DFT results

We ran PBEsol ΔSCF on r2SCAN+rVV10 geometries on a surface Ta atom (bonded to 5 N, and to O of the adsorbate; 0.6 Å below the adsorbate-free surface's top heavy atom) beside intact adsorbed SiMe3(OMe) on adsorbate-free cubic-phase TaN(100) with structural distortion (surface coverage 0.65 nm⁻²) (remark: its lab check passed, but had no case like this; the thin slab distorts; the surface is metastable, as it has a lower form; the slab is probably too thin, so it may be 0.4 eV off; at best metastable, as a reacted form is lower) and found that its Ta 4f7/2 chemical shift referenced to the substrate's own Ta 4f7/2 line is 0.00 eV.